When rhombohedral Ti5Sn2N3 in R-3m, rhombohedral is calculated with DFT (r2SCAN), the elastic constant C11 is 260 GPa, the elastic constant C12 is 77.9 GPa, the elastic constant C13 is 135 GPa, the elastic constant C33 is 292 GPa, the elastic constant C44 is 99.9 GPa and the elastic constant C14 is -2.4 GPa.

We ran DFT (r2SCAN) on cubic Mg3Si6As8 in P4_332, cubic and found that its elastic constant C11 is 79.8 GPa, its elastic constant C12 is 35.9 GPa and its elastic constant C44 is 36.2 GPa.

When Sr2IrZn in R3m is calculated with r2SCAN+rVV10, the elastic constant C11 is 78.8 GPa, the elastic constant C12 is 39.6 GPa, the elastic constant C13 is 10.1 GPa, the elastic constant C33 is 27.7 GPa, the elastic constant C44 is 4.7 GPa and the elastic constant C14 is 1.7 GPa.

We ran DFT (r2SCAN) on SrAg2GaSn in I4mm and found that its elastic constant C11 is 101 GPa, its elastic constant C12 is 24.3 GPa, its elastic constant C13 is 50.9 GPa, its elastic constant C33 is 88.9 GPa and its elastic constant C66 is 15.6 GPa.

We ran DFT (r2SCAN) on Sr4Ga3Sn in Pmm2 and found that its elastic constant C11 is 79.1 GPa, its elastic constant C12 is 16.5 GPa, its elastic constant C13 is 18.3 GPa, its elastic constant C22 is 56.3 GPa, its elastic constant C23 is 23.8 GPa and its elastic constant C33 is 51.6 GPa.

When SrCaAuZn in Amm2 is calculated with DFT (r2SCAN), the elastic constant C11 is 62.3 GPa, the elastic constant C12 is 30.9 GPa, the elastic constant C13 is 26.5 GPa, the elastic constant C22 is 49.0 GPa, the elastic constant C23 is 28.1 GPa and the elastic constant C33 is 46.7 GPa.

We ran DFT (r2SCAN) on monoclinic Cs3Sn2(SO4)2Cl3 in C2/m, monoclinic and found that its elastic constant C11 is 27.1 GPa, its elastic constant C12 is 11.9 GPa, its elastic constant C13 is 12.3 GPa, its elastic constant C22 is 52.4 GPa, its elastic constant C23 is 11.1 GPa and its elastic constant C33 is 32.0 GPa.

When AlWO4 in C2/m is calculated with r2SCAN+U, the elastic constant C44 is 155 GPa, the elastic constant C55 is 254 GPa, the elastic constant C66 is 155 GPa, the elastic constant C15 is 47.7 GPa, the elastic constant C25 is -36.1 GPa and the elastic constant C35 is 61.2 GPa.